Simulation summary

compound  system  theory  remark  energy of the transition state relative to the neutral passivated site alone and H2 in the gas [eV]
N dangling bond bonded to two Ga and one Al, close to the interface of Si3N4 on polar Al0.25Ga0.75N faces  0.8 Å into the Al0.25Ga0.75N from interface 2, the N face, (000-1), of Al0.25Ga0.75N against Si3N4, total charge 0, reaction: N-H + H′2 → N-H′ + HH′  HISS  one path at one site in one model; more than one step, with one saddle converged; not checked against measurements  2.34